Calculated properties

r2SCAN+rVV10 run on AlF3(10-11) [R-3c] on a Ca3BN3(110) [P4/mmm] substrate finished: work of separation = 1.83 J/m², shortest distance across = 1.84 Å, interface dipole = 5.05 eV
r2SCAN+rVV10 run on Pm-3m CoAl(100) on 4H SiC(10-10) finished: shortest distance across = 1.87 Å, interface dipole = -1.07 eV
r2SCAN+rVV10 with HSE06 band edges run on CsCl(110) [Pm-3m]/BeSe(110) [F-43m] finished: valence offset (film less substrate) = -0.397 eV, conduction offset (film less substrate) = 2.86 eV
r2SCAN run on Pb3Ir/a-HfO2 gate stack (remark: a learned potential made the glass; this method failed a lab check: effective work function on HfO₂) finished: effective work function = 4.17 eV
r2SCAN+rVV10 run on P42/mnm V8N(100) on Cmce Ba2PdF6(100) finished: shortest distance across = 1.88 Å
r2SCAN+rVV10 with HSE06 band edges run on NiSi2(110) [Fm-3m] contact to AgAlTe2(101) [I-42d] (remark: this method failed a lab check: a barrier's change between two metals on one substrate) finished: electron barrier = 1.11 eV, hole barrier = 0.851 eV
r2SCAN+rVV10 with HSE06 band edges run on Pb(111) on orthorhombic perovskite-structured NaTaO3(001) finished: electron barrier = 0.203 eV
r2SCAN+rVV10 with HSE06 band edges run on I-42d AgInSe2(101) on R-3 MgPdF6(01-12) finished: valence offset (film less substrate) = 3.18 eV, conduction offset (film less substrate) = -0.170 eV